Computed values

compound  case  theory  remark  piezoelectric constant e33 [C/m²]  piezoelectric constant e31 [C/m²]  piezoelectric constant e32 [C/m²]  piezoelectric constant e15 [C/m²]  piezoelectric constant e24 [C/m²]
polar orthorhombic (Pca21) Hf0.5Zr0.5O2 with Ti on 6.25% of the cation sites  (001) film at +3% biaxial strain, one quasi-random Hf15Zr15Ti2O64 cell, single domain, axis 1 the long one and 3 along the polarization as counted from fluorite  r2SCAN+rVV10  not checked against measurements  -2.72  -4.65  -2.54  -0.97  0.33